Calculated properties

(201̄)-oriented monoclinic Ga₂AlO₄ surface [C2/m], alternative termination
functional: DFT (r2SCAN)
γ_surf: 0.95 J/m^2